Task: estimate the r2SCAN meta-GGA result for vacancy-mediated migration of sodium in Al3Ni2 (space group #164) (on the Ni sublattice, in a pair with one Ni vacancy) (remark: in the lowest pair an atom of Al has filled the Ni vacancy and left its own site empty).
Answer: magnetic moment of Na in the lowest-energy state 0 μB, ground-state relaxation volume 11.9 Å3, minimum Na-Al distance in the ground state 2.77 Å and minimum Na-Ni distance in the ground state 2.95 Å